1. Sr4Sb3 in I-43d, neutral Sb-on-Sr antisite, 28-atom cell, Sr-rich: DFT-r2SCAN E_f 4.80 eV
2. Si2CGe in Cmm2, neutral Ge vacancy (site 2 of 2), 32-atom cell, from the pure elements: DFT-r2SCAN (remark: doubtful) E_f 1.34 eV
3. Ge4Si9C in Cm, #8, neutral Ge vacancy (next to 1 Ge and 3 Si), 28-atom supercell, elemental reference states: DFT-PBEsol (remark: doubtful: a label or description may not fit the structure that was computed) E_f 2.30 eV
4. La5CSe4 in I4, #79, neutral H in an interstitial position, 40-atom supercell, elemental reference states: PET-OMAD-S (machine-learned potential) E_f -0.75 eV
5. Pb4SnS4Se in C2/m, neutral Sn-on-Pb antisite (next to 6 S), 30-atom cell, from the pure elements: DFT-HSE06 (remark: doubtful: it includes the strain energy of another functional's geometry) E_f 0.43 eV
6. FrRuF6 in R-3m, #166, neutral Cu in an interstitial position, 24-atom supercell, elemental reference states: DFT-r2SCAN E_f 0.46 eV
7. CsCu4S3 in P4/mmm, neutral Cs vacancy, 32-atom cell, from the pure elements: PET-MAD-S 1.6 (machine-learned potential) E_f 2.50 eV
8. TiSiO4 in P-421m, neutral O interstitial, 48-atom cell, from the pure elements: DFT-r2SCAN E_f 2.34 eV
9. RuSbP in Pmn21, #31, neutral Ru vacancy, 24-atom supercell, elemental reference states: BEEF-vdW E_f 3.02 eV
10. RhSn4 in C2/m, #12, neutral antisite Rh on the Sn sublattice, 30-site supercell, μ_Rh at the Rh-rich limit: BEEF-vdW (remark: doubtful: it includes the strain energy of another functional's geometry) E_f 0.44 eV
11. Ta5Mo4Fe in P4/mmm, #123, neutral Mo vacancy (8-fold site), 40-atom supercell, elemental reference states: DFT-r2SCAN E_f 3.57 eV
12. Rh8Pt3 in C2/m, #12, neutral Rh vacancy (site 1 of 4), 33-site supercell, μ_Rh at the Rh-rich limit: SevenNet-0 (machine-learned potential) E_f 1.16 eV
13. Y4Se3S in Pm-3m, #221, neutral Se vacancy, 32-atom supercell, elemental reference states: PET-OMAD-S (machine-learned potential) E_f 3.63 eV
14. Au2Cu2SnSb in I4mm, neutral Au vacancy (next to 1 Au, 4 Cu, 4 Sb and 1 Sn), 30-atom cell, from the pure elements: DFT-PBEsol E_f 0.74 eV
15. Cu3TaS3Te in R3m, #160, neutral O in an interstitial position, 32-atom supercell, elemental reference states: N12 (remark: doubtful: it includes the strain energy of another functional's geometry) E_f -0.72 eV
16. LaAg9Zn3 in P-1, #2, neutral Zn interstitial, 26-atom supercell, elemental reference states: DFT-PBEsol E_f 1.26 eV